Simulation summary

(001) Ca2Ge surface (space group #62) by r²SCAN -> IP 2.68 eV
BaMg2F6 (space group Pnma), (201) surface by r²SCAN -> IP 7.57 eV
(001) SrSHI surface (space group #62) by r2SCAN+rVV10 -> IP 6.25 eV
(21-1) ULu2O6 surface (space group #13) by r²SCAN -> IP 6.43 eV
beta-GeSe2 (space group P21/c), (001) surface by r2SCAN+rVV10 -> IP 6.04 eV
CaLaMgTaO6 (space group P21), (001) surface by r²SCAN -> IP 4.49 eV
In2AlP3 (space group Imm2), (010) surface by r²SCAN -> IP 5.49 eV
(110) chalcopyrite MgGeAs2 surface by r²SCAN -> IP 5.43 eV
(110) ordered Cu3Ta0.5Nb0.5Te4 surface (space group #115) by r2SCAN+rVV10 -> IP 4.55 eV
(010) ZnNa2GeO4 surface (space group #7) by r2SCAN+rVV10 -> IP 5.67 eV
(100) PbNaF3 surface (space group #62) by r²SCAN -> IP 6.73 eV
CdAlSbS (space group R3m), (11-20) surface by r²SCAN -> IP 5.27 eV